First-principles data

hexagonal GaN, Ge substituting for N (GeN), charge +1, spin 1, about C3v symmetry, nucleus: Ga with 4 N at 1.92 to 1.96 Å, 4.98 Å from the atom with the most spin, mean of 6 alike by DD-PBE0 on HSE06 geometries (remark: the isotropic part lacks core polarization) -> gallium-69 contact hyperfine constant 9.24 MHz, dipolar hyperfine coupling T(⁶⁹Ga) (A∥ = A_iso + 2T) 2.16 MHz